Calculated properties

Al(CH3)3* → Al(CH3)2* + CH3* over IrAl(110) terminated by Al and Ir, Cl precoverage 7.8 nm⁻², 1.02 nm² cell | rev-vdW-DF2 (remark: this method missed its lab check on clean surfaces' barriers; the layer rearranges into a higher form than its reference, and a lower one may exist; only an estimate, as no saddle converged) | reverse activation energy relative to the separately adsorbed products: 0.39 eV
La-doped antipolar orthorhombic Pbca HfO2 with 6.25% La on the cation sites and 1.56% charge-compensating O vacancies on the O sites, clamped to the polar phase's (111) plane at +2% biaxial strain, in its own lowest orientation, one quasi-random Hf30La2O63 cell | r2SCAN+rVV10 (remark: not checked against measurements) | relative energy with respect to the ferroelectric Pca2_1 film: -14.4 meV per formula unit